Calculated properties

- GaN (gallium(III) nitride), substitutional scandium impurity at the gallium site adjacent to a substitutional lithium impurity at the gallium site, charge -1, spin 1/2, about C1 symmetry, nucleus: Ga with 4 N at 1.94 to 1.95 Å, 3.51 Å from the atom with the most spin: HSE06 quadrupole coupling eQVzz/h of ⁶⁹Ga 1.60 MHz, field-gradient asymmetry η 0.39, net spin on the atom (in its Voronoi cell) -0.002 electrons, net s spin on the atom (in its PAW sphere) -0.001 electrons, net p spin on the atom (in its PAW sphere) -0.001 electrons
- monoclinic gallia, substitutional strontium impurity at the gallium site, charge 0, spin 1/2, on the Ga site with 6 O at a mean 2.00 Å, about C1 symmetry, nucleus: Ga with 4 O at 1.81 to 1.90 Å, 1.9 Å from the atom with the most spin: DD-PBE0 on HSE06 geometries (remark: a lower, rearranged state exists) quadrupole coupling eQVzz/h of ⁶⁹Ga 26.8 MHz, net spin on the atom (in its Voronoi cell) -0.004 electrons